Compound  Space group  Theory  Eg^dir − Eg (DD-r2SCANH) [eV]
BiKSe2  R-3m  DD-r2SCANH with spin-orbit coupling  0.28